## gaseous NbMe3⁻, quartet, anion of: trimethylniobium
ωB97X-D3(BJ) results
Hirshfeld charge on the Nb atom: 0.22 e
Hirshfeld charge on each methyl ligand: -0.41 e
Hirshfeld spin population on the Nb atom: 2.67
Hirshfeld spin population on each methyl ligand: 0.11

## gaseous NbMe4, name: tetramethylniobium
ωB97X-D3(BJ) results
Hirshfeld charge on the Nb atom: 0.76 e
Hirshfeld charge on each methyl ligand: -0.19 e
Hirshfeld spin population on the Nb atom: 0.84
Hirshfeld spin population on each methyl ligand: 0.04